Calculated properties

compound  space group  system  theory  remark  specific surface energy [J m⁻²]
(0 0 1) SrPt₄Ga₂ surface  P4₂/mnm, no. 136  6.0 Å film  r2SCAN+SOC  doubtful: it includes the strain energy of another functional's geometry  1.53
(0 1 0) alpha-PbCl2-type MnF₂ surface  -  10.5 Å film  HSEsol  not the ground state; doubtful: it includes the strain energy of another functional's geometry  0.28
(1 1 1) Pd₂Si surface  Fm3̄m, no. 225  13.1 Å film  GGA-PBEsol  -  1.12
(1 1 0) NiGe₂ surface  Fm3̄m, no. 225  10.0 Å film  GAM  doubtful: it includes the strain energy of another functional's geometry  0.65
(0 0 1) CuSbTe surface  Pnma, no. 62  9.0 Å film  HSE  doubtful: it includes the strain energy of another functional's geometry  0.83
(0001) A-type Tb₂O₃ surface  -  17.3 Å film  GGA-PBEsol  -  0.88
Bi2InS4I  C2/m  (010) surface, 5.9 Å film  GGA-PBEsol  -  0.51
(101̄0) Mo₂Zn surface  P3̄m1, no. 164  19.1 Å film  HSE  doubtful: it includes the strain energy of another functional's geometry  3.38
(1 0 0) KCeSe₄ surface  P4/nbm, no. 125  6.3 Å film  PET-OMat-S (machine-learned potential)  -  0.41
(112̄0) SrPdGa₂ surface  R3̄m, no. 166  8.6 Å film  mBEEF  doubtful: it includes the strain energy of another functional's geometry  0.89
ScNb2Si2  P4/mbm  (100) surface, 10.3 Å film  HSE  doubtful: it includes the strain energy of another functional's geometry  2.79
BaBi2O6  P-31m  (10-11) surface, 14.8 Å film  SevenNet-0+D3(BJ) (machine-learned potential)  -  0.76
(0 1 0) Y₃Pt₂Si₃ surface  Cmcm, no. 63  10.3 Å film  HSE  doubtful: it includes the strain energy of another functional's geometry  1.13
(0 0 1) scheelite-type SrCrO₄ surface  -  12.3 Å film  MS1  doubtful: it includes the strain energy of another functional's geometry  0.37
Zn3S2Te  Imm2  (100) surface, 9.9 Å film  GGA-PBEsol  -  0.38
(1 0 1) RhCo surface  I4₁/amd, no. 141  13.0 Å film  r²SCAN  doubtful  2.37